{"formula": "ScZn2Te3H", "sg": "P-6m2", "xc": "optB88-vdW", "calculated band gap [eV]": 0.00}